Simulation summary

We ran ωB97X-D3(BJ) on the transition state of the gas-phase reaction Ru(C2H5)Cp(CO)2 + SiH3OH → Ru(OSiH3)Cp(CO)2 + C2H6 (singlet path, step 2 of 2; second reactant: a molecular model of a lone silanol, in its smallest model; surface modeled: silica) and found that its H-C distance (bond that the reaction forms) is 1.10 Å and its H-C Mayer bond order (bond that the reaction forms) is 0.98.